Computed values

| Crystal | Symmetry | Functional | Result |
|---|---|---|---|
| C4N5S3 | P-1 | HSE06 | calculated smallest valence-to-conduction band separation at the same k-point 1.15 eV |
| HfSe3 | P21/m | HSE06 | calculated smallest valence-to-conduction band separation at the same k-point 1.30 eV |
| alpha-GaGeTe | - | HSE06 | calculated smallest valence-to-conduction band separation at the same k-point 0.90 eV; calculated SOC-corrected band gap 0.81 eV |
| Ca2ZrO4 | Pbam | r²SCAN | calculated smallest valence-to-conduction band separation at the same k-point 4.37 eV; calculated SOC-corrected band gap 4.37 eV |